Simulation summary

crystal  case  functional  largest Cl–Ir–N bond angle [degrees]
gaseous IrCl3(NH2)⁺  singlet, cation of: amidotrichloroiridium  ωB97X-D3(BJ)  117